DFT results

At the DFT-r2SCAN level, an O atom (bonded to 3 In; 3.68 Å from the defect) at interstitial H (charge -1; as a hydroxyl; nearest metals In at 2.5 Å, In at 2.7 Å, In at 2.9 Å, In at 2.9 Å and In at 3.1 Å) in In2O3 (amorphous) (remark: not checked against measurements; a learned potential made the glass; the structure isn't a minimum in HSE06; it may ionize in a larger cell; metals trap two of the electrons, and in HSE06 such forms are almost never as stable as charge +1; without the cell's charged background, about 0.2 eV higher per unit of positive charge; with the core hole its sign may differ) shows an initial-state oxygen 1s core-electron binding energy minus its mean value in the film without defects of -0.24 eV and a defect-induced initial-state shift in the O 1s binding energy of the same atom of 0.17 eV. At the DFT-r2SCAN level, an O atom (neighbours Ga at 1.86 Å (which has 4 O), Zn at 1.95 Å (3 O), Zn at 2.10 Å (4 O), Zn at 2.13 Å (4 O); 2.48 Å from the defect) at an O vacancy holding one H (charge +1; as H on metal; the missing O was bonded to 2 Ga and 1 Zn; nearest metals Zn at 1.9 Å, Ga at 2.0 Å, Ga at 2.5 Å, Ga at 3.1 Å and Ga at 3.2 Å) in amorphous Ga-Zn oxide (Ga:Zn = 2:1) (remark: not checked against measurements; a learned potential made the glass; without the cell's charged background, about 0.2 eV higher per unit of positive charge; with the core hole its sign may differ) shows an initial-state oxygen 1s core-electron binding energy minus its mean value in the film without defects of 0.79 eV and a defect-induced initial-state shift in the O 1s binding energy of the same atom of 0.64 eV. At the DFT-r2SCAN level, an O atom (bonded to 3 Ga; 2.33 Å from the defect) at an O vacancy with one H 2.8 Å away (charge -1; as H on metal; the missing O was bonded to 3 Ga; the metals nearest to the vacant site are Ga at 1.5 Å, Ga at 1.6 Å, Ga at 2.3 Å, Ga at 2.9 Å and Ga at 3.1 Å) in amorphous Ga-Zn mixed oxide with a molar Ga-to-Zn ratio of 5:1 (remark: not checked against measurements; a learned potential made the glass; metals trap two of the electrons; without the cell's charged background, about 0.2 eV higher per unit of positive charge; with the core hole its sign may differ) shows an initial-state oxygen 1s core-electron binding energy minus its mean value in the film without defects of 0.39 eV and a defect-induced initial-state shift in the O 1s binding energy of the same atom of -0.32 eV. At the DFT-r2SCAN level, an O atom (bonded to 4 Zn; 3.39 Å from the defect) at interstitial H (charge +1; as a hydroxyl; nearest metals Zn at 2.3 Å, Zn at 2.4 Å, Ga at 2.8 Å, Zn at 3.1 Å and Ga at 3.2 Å) in amorphous In-Ga-Zn-O (In:Ga:Zn = 1:1:2) (remark: not checked against measurements; a learned potential made the glass; without the cell's charged background, about 0.2 eV higher per unit of positive charge; with the core hole its sign may differ) shows an initial-state oxygen 1s core-electron binding energy minus its mean value in the film without defects of 0.03 eV and a defect-induced initial-state shift in the O 1s binding energy of the same atom of 0.17 eV.